Calculated properties

According to ωB97M-V//ωB97X-D3(BJ), the product complex of the gas-phase ligand exchange Rh(acac)(cod) + SiH2I2 → Rh(cod)I + SiH2IOC(CH3)(CHC(CH3)(O)) (singlet; acac: acetylacetonate, cod: 1,5-cyclooctadiene) (remark: not checked against measurements) has an enthalpy relative to the separated reactants at 298 K of -98.3 kJ/mol.

At the PBE0-D3(BJ)//ωB97X-D3(BJ) level, the product complex of the gas-phase protolysis Ir(acac)(CO)2 + (CH3)3CNH2 → Ir((CH3)3CNH)(CO)2 + Hacac (singlet; Hacac: acetylacetone (enol), acac: acetylacetonate) (remark: not checked against measurements) shows an enthalpy relative to the separated reactants at 298 K of 77.6 kJ/mol.

At the PW6B95-D3(BJ)//ωB97X-D3(BJ) level, the reactant complex of the gas-phase reaction MoCp2 + Si(OH)2(OSiH3)2 → MoH(OSi(OH)(OSiH3)2)Cp2 (triplet; second reactant: a molecular model of a geminal silanol; surface modeled: silica) (remark: not checked against measurements) shows an enthalpy relative to the separated reactants at 298 K of -43.8 kJ/mol.

According to r2SCAN-D4//ωB97X-D3(BJ), an intermediate of the gas-phase ligand exchange Ni(dmap)2 + AlH3 → NiH(dmap) + AlH2(dmap) (singlet, with both the old and the new bonds, off the path; dmap: 1-dimethylamino-2-propoxide) (remark: not checked against measurements; spin-contaminated) has an enthalpy relative to the separated reactants at 298 K of -174.8 kJ/mol.

According to r2SCAN-D4//ωB97X-D3(BJ), a reaction intermediate (HfF4 + SiF2 → Hf(SiF3)F3, insertion, gas phase) (total spin 0, having both the existing and the new bonds) (remark: not checked against measurements) has an enthalpy relative to the separated reactants at 298 K of -87.9 kJ/mol.

According to r2SCAN-D4//ωB97X-D3(BJ), the product complex of the gas-phase ligand exchange Ti(CH3CH(CH3)O)4 + Si2H6 → TiH(CH3CH(CH3)O)3 + CH3CH(CH3)OSiH2SiH3 (multiplicity: singlet) (remark: not checked against measurements) has an enthalpy relative to the separated reactants at 298 K of 29.3 kJ/mol.

According to PBE0-D3(BJ)//ωB97X-D3(BJ), the entrance-channel complex of the protolysis TiF4(g) + CH3C(O)OH(g) → Ti(CH3C(O)O)F3(g) + HF(g) (multiplicity: singlet) (remark: not checked against measurements) has an enthalpy relative to the separated reactants at 298 K of -65.8 kJ/mol.

At the ωB97M-V//ωB97X-D3(BJ) level, the product complex of the gas-phase protolysis AlH2F + H2 → AlH3 + HF (singlet) (remark: not checked against measurements) shows an enthalpy relative to the separated reactants at 298 K of 139.2 kJ/mol.

At the PBE0-D3(BJ)//ωB97X-D3(BJ) level, the pre-reactive complex for the oxidative addition reaction RhCl(CO)2 + HF → RhHClF(CO)2 in the gas phase (multiplicity: singlet) (remark: not checked against measurements) shows an enthalpy relative to the separated reactants at 298 K of -72.0 kJ/mol.

At the PBE0-D3(BJ)//ωB97X-D3(BJ) level, the pre-reaction complex of the gas-phase protolysis IrClF5 + HCl → IrCl2F4 + HF (S = 3/2) (remark: not checked against measurements; strong spin-orbit coupling is left out) shows an enthalpy relative to the separated reactants at 298 K of 5.5 kJ/mol.

At the r2SCAN-D4//ωB97X-D3(BJ) level, the reactant complex of the gas-phase protolysis Ti(N(CH3)2)2Cl2 + HCOOH → Ti(N(CH3)2)(HCOO)Cl2 + HN(CH3)2 (singlet) (remark: not checked against measurements) shows an enthalpy relative to the separated reactants at 298 K of -42.8 kJ/mol.

At the ωB97M-V//ωB97X-D3(BJ) level, the reactant complex for gas-phase abstraction from Ti(CH3)Cl3 by atomic oxygen to give Ti(CH2)Cl3 and OH (on the triplet surface) (remark: not checked against measurements) shows an enthalpy relative to the separated reactants at 298 K of -120.0 kJ/mol.